According to r2SCAN, a sheet of BSe has an electron affinity (EA) of 2.64 eV. At the HSE06 level, the (11-20) surface of SrZrPI in R3m (4.0 Å film) (remark: doubtful: this k-mesh is coarse for a metal) shows an electron affinity (EA) of 2.50 eV. At the HSE06 level, the (11-20) surface of Al5P2AsSb2 in R3m (8.2 Å film) shows an electron affinity (EA) of 4.04 eV. According to rSCAN, a sheet of Na2PdCl6 in R-3 (4 layers) has an electron affinity (EA) of 6.20 eV. At the r2SCAN level, the (0 1 0) surface plane of Fe2Nb2O7 (iron niobium oxide) in C2/m, No. 12 (8.1 Å thick film) shows an electron affinity (EA) of 4.05 eV. At the PBEsol level, the (1 0 0) surface plane of ordered InP0.6Sb0.4 in C2, No. 5 (9.7 Å thick film) shows an electron affinity (EA) of 3.51 eV. According to r2SCAN, the (0 1 0) surface plane of K2Sn3Te5 (potassium tin telluride) in C2/m, No. 12 (9.0 Å thick film) has an electron affinity (EA) of 4.37 eV. At the PBEsol level, the (1 0 0) surface plane of Be3ZnO4 (beryllium zinc oxide) in I-42m, No. 121 (10.0 Å thick film) shows an electron affinity (EA) of 6.35 eV. According to r2SCAN, the (1 0 0) surface plane of ordered CuIn0.5Al0.5S2 in I-42m, No. 121 (5.4 Å thick film) has an electron affinity (EA) of 3.76 eV. According to PBEsol+D3(BJ), the (1 0 0) surface plane of AgInS2 (AIS) in Pmn21, No. 31 (4.1 Å thick film) has an electron affinity (EA) of 3.83 eV. At the PBEsol level, the (010) surface of Sn2GeSi in P21/m (6.4 Å film, hydrogen-capped) shows an electron affinity (EA) of 3.49 eV. According to PBEsol, the (1 1 0) surface plane of Cs2Zn2STe2 in C2/m, No. 12 (8.2 Å thick film) has an electron affinity (EA) of 1.69 eV. At the HSE06 level, a (11-20) film of HgZnS2 (about 8 Å thick (on the ordered crystal's own axes)) shows an electron affinity (EA) of 4.05 eV. According to SCAN+rVV10, the (0 1 0) surface plane of ordered CdS0.4Se0.4Te0.2 in Cm, No. 8 (6.4 Å thick film) has an electron affinity (EA) of 4.01 eV. At the r2SCAN level, a sheet of SnSe5 in C2/m (2 layers) shows an electron affinity (EA) of 5.18 eV. According to r2SCAN, a neutral Sn vacancy (next to 4 S and 2 Se) in a sheet of SnSSe (24-atom cell) has an electron affinity (EA) of 5.26 eV.